First-principles data

| Crystal | Symmetry | Method | Bulk modulus [GPa] | measured |
|---|---|---|---|---|
| rhombohedral GaSbPo₂ | R-3m | r²SCAN+D4 | 41 | - |
| Sr2MnMoO6 | P21/c | r²SCAN | 135 | - |
| tetragonal Co₂Ga₃ | I4/mmm | r²SCAN | 126 | - |
| monoclinic Mg₇Fe₂₂O₄₀ | Cm | r²SCAN+U | 165 | - |
| cubic Sr₃Nb₄O₁₂ | Im-3 | r²SCAN | 185 | - |
| hexagonal ZnO | P6₃/mmc | r²SCAN | 190 | ZnO (hexagonal, P63mc): bulk modulus = 143 GPa (293 K, polycrystal average from single-crystal data) |
| calcium ferrite-type NaV₂O₄ | - | r²SCAN+U | 156 | - |
| MnCoGa | P-3m1 | r²SCAN | 129 | - |
| rhombohedral Mg₂TiVN₄ | R-3m | r²SCAN | 223 | - |
| Ba6SrBr14 | R-3 | r²SCAN | 27 | - |
| LuTiO3 | Cc | r²SCAN+U | 167 | - |
| Fe3Ti2O8 | Cmc21 | r²SCAN+U | 150 | - |